Calculated properties

Compound & Space group & Case & Theory & Remark & Result \\
\hline
orthorhombic Sc$_3$Cu$_4$Si$_4$ & Immm & r²SCAN geometry, a < b < c setting & LAK + Boltzmann transport with a constant relaxation time & the same calculation in r2SCAN missed its lab check on Hall coefficients for a constant mean free path; a component's sign depends on the scattering that is assumed; so anisotropic that a polycrystal's value can lie far from the mean & ordinary Hall coefficient for B ∥ a and ω$_{cτ}$ ≪ 1 at 295 K (R$_H$ < 0 for electrons) 4.63 ×10⁻¹⁰ m³/C; ordinary R$_H$ at 295 K (H ∥ b, low-field limit, negative if electron-like) -2.06 ×10⁻¹⁰ m³/C; ordinary Hall resistivity per unit field ρ$_H$/B at 295 K for weak B along c (negative for electron-like conduction) 10.6 ×10⁻¹⁰ m³/C; orientation-averaged normal Hall coefficient at 295 K (low field, negative for n-type conduction) 4.40 ×10⁻¹⁰ m³/C \\
tetragonal BaRhGe$_3$ & I4mm & cell and coordinates from the r²SCAN meta-GGA & PBEsol + Boltzmann transport with a constant mean free path & the same calculation in r2SCAN missed its lab check & apparent carrier density 1/(e·abs(⟨R$_H$⟩)) at 295 K 18.1 ×10²² cm⁻³; Hall-effect mobility at 295 K per nm of carrier mean free path 0.172 cm2/V·s \\
a-InGaZnO$_4$ model prepared by cooling at 3 K/ps & - & O atom (bonded to 2 In, 1 Ga and 1 Zn; 2.73 Å from the defect) at an O vacancy holding two H (charge 0; as two H on metals; the missing O was bonded to 2 In and 1 Ga; nearest metals Ga at 1.9 Å, In at 2.0 Å, In at 2.5 Å, Zn at 3.1 Å and Ga at 3.4 Å) & r²SCAN & such values missed their lab check; a learned potential made the glass & C_Q(¹⁷O) 2.98 MHz; quadrupole asymmetry parameter η 0.88 \\
dissociative (e,2e) ionization of gas-phase RhH(PF$_3$)$_3$ to PF$_3$⁺ and neutral RhH(PF$_3$)$_2$ & - & - & PBE0-D3(BJ)//ωB97X-D3(BJ) & not checked against measurements & reaction threshold energy from thermochemistry at 0 K 12.97 eV \\
Zr$_2$InC MAX phase & P6$_3$/mmc & cell and coordinates from the r²SCAN meta-GGA & HSE06 + Boltzmann transport with a constant mean free path & the same calculation in r2SCAN missed its lab check; the mean Hall coefficient's sign depends on the scattering that is assumed; so anisotropic that a polycrystal's value can lie far from the mean & ordinary Hall coefficient for B ∥ a and ω$_{cτ}$ ≪ 1 at 295 K (R$_H$ < 0 for electrons) 0.066 ×10⁻¹⁰ m³/C; ordinary Hall resistivity per unit field ρ$_H$/B at 295 K for weak B along c (negative for electron-like conduction) 4.28 ×10⁻¹⁰ m³/C; orientation-averaged normal Hall coefficient at 295 K (low field, negative for n-type conduction) 1.47 ×10⁻¹⁰ m³/C \\
antipolar o-HfO$_2$ (Pbca) with 3.12% Co cation substitution compensated by 1.56% vacancies on the O sublattice & - & fully relaxed Hf$_{31}$CoO$_{63}$ supercell, one special quasi-random structure & LDA & not checked against measurements & energy relative to the polar o-phase (Pca2_1) -15.4 meV per formula unit \\
α-Al$_2$O$_3$ & R-3c & Fe in an interstitial position (Fe$_{\mathrm{i}}$), charge 0, spin 1, about S6 symmetry, nucleus: O with 4 Al at 1.85 to 2.05 Å and 1 Fe at 2.13 Å, 2.13 Å from the atom with the most spin, mean of 6 alike & PBEsol on HSE06 geometries & the sign means little, as η is near 1 & oxygen-17 quadrupole coupling constant (QCC) 1.31 MHz \\
diamond cubic Si & Fd-3m & Zn–H defect pair (Zn$_{\mathrm{Si}}$–H$_{\mathrm{i}}$), charge 0, spin 1/2, about C1 symmetry, nucleus: Si with 3 Si at 2.32 to 2.36 Å and 1 Zn at 2.37 Å, 4.0 Å from the atom with the most spin & PBEsol on HSE06 geometries & probably depends on the cell's size & Voronoi spin population of the atom 0.080 electrons \\
one Mn atom on free-standing monolayer 1T-PtSe2 with one Se vacancy in the upper face & - & - & rev-vdW-DF2 on r²SCAN+rVV10 geometries & not checked against measurements; the top is a crossing of two electronic states; from below, a trap on the path costs more to leave; leaving the opening costs more & E$_b$(top→bottom) through the sheet, referenced to the landing site 1.75 eV; ΔE‡ for upward passage through the sheet, relative to the landing site on the lower face 0.50 eV \\
the gas-phase dissociative electron attachment e⁻ + Se(SiMe3)Cl → SeCl⁻ + SiMe3 & - & - & B2GP-PLYP-D3(BJ)//ωB97X-D3(BJ) & not checked against measurements & reaction threshold energy from thermochemistry at 0 K 1.00 eV \\
elementary step Al(C$_2$H$_5$)$_2$* + CuCl* → Al(C$_2$H$_5$)$_2$Cl* + Cu* on Al-terminated θ-CuAl$_2$(001) & - & - & harmonic transition-state theory on r²SCAN+rVV10//rev-vdW-DF2 & the same calculation in rev-vdW-DF2 missed its lab check on barriers & log₁₀(k$_1$/s⁻¹), forward step, per site with θ = 1 for each adsorbed reactant, T = 200 °C 5.9; log₁₀(k$_1$/s⁻¹), forward step, per site with θ = 1 for each adsorbed reactant, T = 300 °C 7.1; log₁₀(k$_1$/s⁻¹), forward step, per site with θ = 1 for each adsorbed reactant, T = 400 °C 7.9 \\
tantalum and nitrogen co-doped monoclinic Hf$_{0.5}$Zr$_{0.5}$O$_2$ (P21/c) with cation-site and anion-site dopant fractions of 3.12% and 1.56% respectively & - & fully relaxed Zr$_{16}$Hf$_{15}$TaO$_{63}$N supercell, one special quasi-random structure & HSE06 on r²SCAN+rVV10 geometries & not checked against measurements & computed E$_g$ (counting any defect levels) 5.0 eV \\
aqueous cleavage of the Si-Si bond of SiH(OSiH3)2-SiH3 (a cluster model of silicon's native oxide) by F⁻ & - & associative attack at 1 molar etchant, with 3 more water molecules included explicitly & LC-ωPBE-D3(BJ)/SMD//B3LYP-D4 & this method missed its lab check; no saddle was found, so a constrained structure stands in for it & ΔG(separated reactants → TS2) for Si–Si bond cleavage at 25 °C 73.6 kJ/mol \\
reactant complex of the gas-phase oxidative addition Ir(Me-amd)(CO) + HCl → IrH(Me-amd)Cl(CO) & - & singlet; Me-amd: N,N'-dimethylacetamidinate & ωB97M-V//ωB97X-D3(BJ) & not checked against measurements & ΔH(298 K) relative to separated reactants -83.7 kJ/mol \\
reaction N2* → 2 N* on Si-terminated TiSi(210) (axes b < c < a) & - & - & r²SCAN+rVV10//rev-vdW-DF2 & not checked against measurements & reaction energy E$_{rxn}$, non-interacting separate adsorbates -1.89 eV \\
Ti(C$_6$H$_6$)(NH$_3$) on N/Ti-terminated TiN(100) & - & - & rev-vdW-DF2 & - & closest Ti(ads)–N(surf) contact 2.01 Å; shortest adsorbate-surface Ti-Ti bond length 2.90 Å; closest C(ads)–Ti(surf) contact 2.60 Å; closest N(ads)–Ti(surf) contact 2.54 Å; longest Ti-C bond length in the adsorbate 2.35 Å; maximum C-C bond length within the adsorbate 1.45 Å \\